| crystal | space group | case | theory | remark | result |
|---|---|---|---|---|---|
| CH2CHCHC adsorbed on Ni/Si-terminated NiSi(010) (axes b < a < c) | - | - | RPBE//rev-vdW-DF2 | the same calculation in rev-vdW-DF2 missed its lab check | formation energy relative to CH4(g) and H2(g) 4.78 eV |
| a-GaZnO (Ga:Zn = 1:2) | - | Zn atom (bonded to 4 O; 3.69 Å from the defect) at interstitial H (charge -1; as H on metal; nearest metals Ga at 1.5 Å, Ga at 2.6 Å, Zn at 2.9 Å, Zn at 3.0 Å and Ga at 3.1 Å) | HSE06 on r²SCAN geometries | such values missed their lab check; a learned potential made the glass; usually not the lowest form at this charge; includes a lasting rearrangement of the glass; the sign means little, as η is near 1 | ⁶⁷Zn C_Q -17.4 MHz |
| monoclinic HfO2 | - | H(i)–Ta(Hf), most stable geometry for each charge state | DD-r²SCAN | the supercell may bias an open shell's anisotropy; not checked against measurements | linear strain dependence of the formation energy under in-plane biaxial tension on (001), defect charge -1, Fermi level pinned at the valence band edge -83 meV/%; formation energy strain slope, uniaxial tension ∥ [100], q = -1, EF − E_VBM = 0 -68 meV/% |
| Hf | P63/mmc | point defect Zr(Hf) | r²SCAN | not checked against measurements | solution energy of Zr relative to bulk Zr 0.01 eV |
| lanthanum in place of an tungsten atom in amorphous WSi2 | - | averaged over sites | r²SCAN | not checked against measurements; a learned potential made the glass; only 2 sites gave a value; sites were chosen for an easy hop of the host's atom | migration energy for exchange with a neighbouring W vacancy 1.29 eV |
| amorphous In-Ga-Zn oxide (In:Ga:Zn = 5:1:6) | - | O atom (of a hydroxyl; neighbours In at 2.18 Å (which has 5 O), In at 2.26 Å (6 O), In at 2.26 Å (6 O); H at 1.032 Å; 1.03 Å from the defect) at interstitial H (charge +1; as a hydroxyl; nearest metals In at 2.4 Å, Zn at 2.5 Å, In at 2.6 Å, In at 2.7 Å and In at 3.0 Å) | r²SCAN with half a core hole | such values missed their lab check; a learned potential made the glass | oxygen K-edge absorption threshold shift ΔE relative to the same atom in the absence of the defect 1.35 eV; defect-induced shift of the same atom's O K-edge absorption centroid 1.48 eV |
| reaction Hf(CH3O)(MeCp)2(CH3)* → Hf(MeCp)2(CH3)* + CH3O* on Si-terminated HfSi(210) (axes b < c < a) | - | - | optB88-vdW//rev-vdW-DF2 | the same calculation in rev-vdW-DF2 missed its lab check; DFT didn't follow the whole path | intrinsic activation energy of the surface step, from the adsorbed reactant 0.38 eV; transition-state energy relative to the gas-phase reactant -1.67 eV |
| N on the Si site near the interface of Si2N2O on Si(001) | - | in the silicon, 3.9 Å away from interface 1 | HSE06 | one site in one model; this method missed its lab check | ε(0/-1) − E_VBM, Si 0.78 eV |
| m-ZrO2 | - | C(O)–C(O), charge +1, spin 1/2, on the O site with 3 Zr at a mean 2.09 Å and the O site with 3 Zr at a mean 2.09 Å, about C1 symmetry, nucleus: Zr with 6 O at 2.04 to 2.29 Å and 1 C at 2.36 Å, 3.27 Å from the atom with the most spin | DD-PBE0 on HSE06 geometries | hardly checked against measurements for such a metal; much of the isotropic part may be the PAW potential's error; the isotropic part is numerically unsure by about 3 MHz; the orbital term is left out, and may be large; the isotropic part lacks core polarization | isotropic component of the ⁹¹Zr hyperfine tensor -22.9 MHz |
| F diffusion into the Si-terminated IrSi(011) surface | - | axes b < a < c, the most weakly bound atom of an adsorbed layer of 5.1 F atoms/nm² (4 per cell), with the others left on the surface, from its most stable site on the surface to that up to 2.15 Å deep | r²SCAN+rVV10 on rescaled rev-vdW-DF2 geometries | not checked against measurements; a lower route may have been missed | overall activation energy (no ZPE) 5.68 eV |
| polar o-phase (Pca21) Hf0.5Zr0.5O2 (100) film with 6 layers of metal ions and vacuum on both sides | - | polar axis: c, cation order: alternating Hf/Zr planes, added O (as peroxide): 1 per face per 26 Å² cell | r²SCAN on r²SCAN+rVV10 geometries | not checked against measurements; the bare film is only metastable | chemisorption energy per O from O2 as a peroxo species on the bare film (negative when favoured) 0.073 eV |
| amorphous phase of In-Ga-Zn-O with 2:3:1 cation stoichiometry | - | O atom (bonded to 2 In, 1 Ga and 1 Zn; 3.00 Å from the defect) at interstitial H (charge -1; as H on metal; nearest metals Ga at 1.9 Å, In at 1.9 Å, Ga at 3.0 Å, Ga at 3.2 Å and Ga at 3.3 Å) | HSE06 on r²SCAN geometries | such values missed their lab check; a learned potential made the glass; usually not the lowest form at this charge | ¹⁷O QCC (C_Q) -4.99 MHz |
| Al2SbAs | P-4m2 | point defect Ti(i), atomically ordered alloy | HSE06 | a lower state may be missing; spin-orbit coupling matters here, and is left out; less sure for a partly filled d or f shell; this method missed its lab check | ε(2+/1+) − Ev 0.51 eV; Ec − ε(2+/1+) 0.83 eV |
| reaction Al(CH3CH(CH2)CH3)(CH3O)* → Al(CH3CH(CH2)CH3)* + CH3O* on Al-terminated D023-ZrAl3(110) | - | - | optB88-vdW//rev-vdW-DF2 | this method puts whole depositions too far uphill | ΔrE for separately adsorbed species 0.25 eV |
| p(2×2)-reconstructed Si(100) (initially bare, buckled dimers) after an uptake of 10.2 Cl atoms nm⁻² | - | one impact of a neutral 50 eV Ar atom, normal-incidence trajectory aimed 0.1 Å off the highest atom (Cl), 0.10 Å from Cl at height 1.0 Å above the top and 1.68 Å from top-level Si, slab at 0 K, depths from the highest host atom, positive downward | r²SCAN molecular dynamics | one trajectory, not a mean | substrate kinetic energy Ek at 0.8 fs 0.00 eV; substrate kinetic energy Ek at 5 fs 0.00 eV; substrate kinetic energy Ek at 9.2 fs 0.01 eV; substrate kinetic energy Ek at 13.6 fs 0.50 eV; substrate kinetic energy Ek at 18.9 fs 12.58 eV; substrate kinetic energy Ek at 20.3 fs 19.98 eV |
| ligand-exchange pathway from SiHCl3 + SiH4 to SiH2Cl2 + SiH3Cl in the gas phase | - | - | CCSD(T)//ωB97X-D3(BJ) | not checked against measurements | ΔrH(298 K) 7.1 kJ mol⁻¹ |
| (Sr, Hf) co-doped layered hexagonal AlN with 8.33% Sr and 8.33% Hf on the cation sites, layers held flat | - | zero pressure, one Al40Sr4Hf4N48 SQS | r²SCAN+rVV10 | - | ECN(N) 4.0; average first-shell bond length of N 1.969 Å |
| α-cristobalite SiO2(101) with a single-silanol surface concentration of 4.9 × 10¹⁴ cm⁻² | - | reaction O-Zr(MeCp)2(OMe)* + NH3 → O-Zr(MeCp)2(NH2)* + MeOH (co-reactant's ligand exchange; following O-H* + Zr(MeCp)2Me(OMe) → O-Zr(MeCp)2(OMe)* + CH4; the grafted Zr is bonded to one O of the surface), slab area 1.63 nm² per cell | HSE06-D3(BJ)//r²SCAN+rVV10 with a ωB97M-V cluster correction | not checked against measurements | E_ads before reaction (negative = bound) -0.43 eV; ΔE_rxn (separated reactants → separated products) 0.78 eV; relative energy of the adsorbed product state before desorption (separated reactants = 0) -0.05 eV; energy of desorption of the volatile reaction product 0.82 eV |
| α-Al2O3 | - | V(O)–N(O), total magnetic moment 0 μB for q = +3 and 1 μB for q = +2, metastable configuration at q = +2 | HISS | it has rearranged away from the named sites; a lower electronic state was found; one vibration describes it poorly; such values missed their lab check | HR factor, q = +3, starting at the q = +2 geometry 64; effective vibrational energy ħΩ of the charge +3 state along the +3/+2 configuration coordinate 47 meV; HR factor, q = +2, starting at the q = +3 geometry 85; effective vibrational energy ħΩ of the charge +2 state along the +3/+2 configuration coordinate 56 meV |
| bare Mo(110) | - | Cl atom (bonded to W, and to 2 Mo of the surface) of intact adsorbed WOCl4, coverage 0.89 per nm² | r²SCAN+rVV10 | partly dissociated, with a bond stretched by over 18%; at best metastable, as a reacted form is lower | Cl–W bond length 2.54 Å; minimum Cl–Mo bond distance to the substrate 2.56 Å; d_max(Cl–Mo_surf) 2.66 Å; vertical offset Δz from the highest non-H atom of the pre-adsorption surface 2.3 Å |
| polar orthorhombic HfO2 (space group 29) with cation-site Ca at 6.25% and compensating O vacancies on 3.12% of the O sublattice | - | Hf30Ca2O62 SQS (one configuration), (111) film strained biaxially by +2%, collective polarization reversal with role reversal of polar and spacer layers | LDA | not checked against measurements | switching barrier Eb 43.4 meV per formula unit; E_reversed − E_initial (dopants fixed in place) 34.0 meV per formula unit; c-axis spontaneous polarization, half the polarization change on switching 40.8 μC cm⁻² |
| intermediate in the gas-phase ligand metathesis MoI4 + BCl3 → MoClI3 + BCl2I | - | triplet spin state, new bonds formed and old bonds not yet broken | ωB97X-D3(BJ) | - | interatomic distance R(Mo-I) for the bond cleaved during the reaction 2.62 Å; Mayer bond index of the Mo-I bond that the reaction cleaves 0.95; interatomic distance R(B-Cl) for the bond cleaved during the reaction 1.88 Å; Mayer bond index of the B-Cl bond that the reaction cleaves 0.91; Mo-Cl bond distance (bond that forms during the reaction) 2.58 Å; Mayer bond order (MBO) of the Mo–Cl bond created during the reaction 0.49 |
| amorphous phase of In-Ga-Zn-O with 5:1:3 cation stoichiometry | - | 96 O atoms, pristine structure from quench run 5 | r²SCAN | not checked against measurements; a learned potential made the glass | initial-state contribution to the oxygen 1s binding-energy shift, averaged over the 15 atoms bonded to 4 In and referenced to the average of all oxygen atoms 0.03 eV; mean initial-state ΔEB(O 1s) of the 7 atoms bonded to 1 In, 1 Ga and 1 Zn (vs. mean of all O) -0.22 eV; mean initial-state ΔEB(O 1s) of the 6 atoms bonded to 1 In, 1 Ga and 2 Zn (vs. mean of all O) 0.11 eV; site-averaged O 1s binding energy shift ΔEB without final-state effects for the 3 atoms with a first coordination shell of 1 In and 3 Zn, relative to the overall O average 0.00 eV |
| Nb2N | P-31m | vacancy-assisted platinum migration, Nb-site substitutional–vacancy pair, vacancy also on the Nb site | r²SCAN | not checked against measurements; activation energies built on it missed their lab check | in-plane migration barrier, (001) plane 3.12 eV; upper bound on the barrier to 3D long-range migration, Em 3.14 eV; energy of the highest solute–vacancy exchange transition state above the lowest-energy solute–vacancy pair 0.81 eV |
| aqueous [Ge(C4H4O6)(H2O)] | - | trigonal pyramidal, singlet, ligand bound by 1 alcohol O and 1 carboxyl O, protonated at alcohol O and carboxyl O; ligand, in any protonation state: L-tartrate | ωB97M-V/SMD//B3LYP-D4 with 12 explicit outer waters | - | Σq_IAO(outer H2O) 0.09 e |
| 4H-SiC | P63mc | Mg(Si)–B(C), 4H polytype, Si(h) and C(k) sites, q = 0, S = 1/2, ~C1 | PBEsol on HSE06 geometries | this charge is never the stable one | total spin population on the B atoms 0.04 electrons; total spin population on the C atoms 0.85 electrons; total spin population on the Mg atoms 0.03 electrons; total spin population on the Si atoms 0.08 electrons |
| β-Ga2O3 | C2/m | Be(Ga)–Al(Ga), charge 0, spin 1/2, on the Ga site with 4 O at a mean 1.84 Å and the Ga site with 6 O at a mean 2.00 Å, about C1 symmetry, nucleus: O with 1 Be at 1.60 Å and 2 Ga at 1.83 to 1.94 Å, 2.7 Å from the atom with the most spin, the higher in isotropic coupling's size of 2 such | HSE06 | - | oxygen-17 hyperfine interaction tensor eigenvalue closest to zero 0.90 MHz; ¹⁷O HFC principal value Aii (second largest in magnitude) 1.03 MHz; ¹⁷O HFC principal value Aii (greatest in magnitude) -11.2 MHz; core correction A1c to the ¹⁷O Fermi-contact hyperfine coupling 3.15 MHz |
| reactant-side complex (gas-phase ligand exchange, TiHBr3 + AlH3 → TiH2Br2 + AlH2Br) | - | 2S+1 = 1 | PW6B95-D3(BJ)//ωB97X-D3(BJ) | not checked against measurements | enthalpy minus the summed enthalpies of the isolated reactants, all at 298 K -143.0 kJ mol⁻¹ |
| zircon-type HfSiO4 | - | point defect Ge(Hf), charge +1, spin 1/2, about C1 symmetry, nucleus: Hf with 8 O at 2.06 to 2.37 Å, 2.16 Å from the atom with the most spin | PBEsol on HSE06 geometries | the isotropic part lacks core polarization | isotropic component of the ¹⁷⁷Hf hyperfine tensor -11.0 MHz; ¹⁷⁷Hf anisotropic hyperfine parameter b (A∥ = a + 2b) 0.21 MHz |
| amorphous InGaZnO4 with a surface OH density of 6.9 nm⁻² | - | N atom (bonded to 2 C and Si, and to Ga of the surface) of intact adsorbed SiH2(NEt2)2, adsorbed at a surface density of 0.43 × 10¹⁴ per cm² | r²SCAN ΔSCF on r²SCAN+rVV10 geometries | not checked against measurements; one small patch, and a learned potential made the glass; the surface is metastable, as it has a lower form; at best metastable, as a reacted form is lower; a bond of the surface opens | ΔEB(N 1s) vs. N bonded to 2 C and Si in gas-phase SiH2(NEt2)2 0.00 eV; initial-state part of the N 1s shift (relative to N bonded to 2 C and Si in gaseous SiH2(NEt2)2) 1.37 eV; final-state (screening) part of the N 1s shift (relative to N bonded to 2 C and Si in gaseous SiH2(NEt2)2) -1.37 eV |
| ZnSnO3 in the amorphous state | - | one H2 molecule, at the limiting aperture of a single model cell, centered 1.66 Å from the closest atom of the undeformed glass, with a nearest contact of 1.68 Å from diffusant H to network O | PBE0-D3(BJ) on r²SCAN+rVV10 geometries | not checked against measurements; a learned potential made the glass; for the intact gas, which may also react with the glass; the gas reacts beyond the saddle; the energy may include a settling of the glass; a lower path may be missing; a lower site may be missing | migration barrier from the lowest-energy site to the highest saddle point on the most favorable path through the glass 1.45 eV |
| gas-phase dissociative ionization e⁻ + MoO2(NH2)(iPr-amd) → MoO2(iPr-amd)⁺ + NH2 + 2 e⁻ | - | iPr-amd: N,N'-diisopropylacetamidinato | B2GP-PLYP-D3(BJ)//ωB97X-D3(BJ) | not checked against measurements | thermodynamic threshold (T = 0 K) 9.75 eV |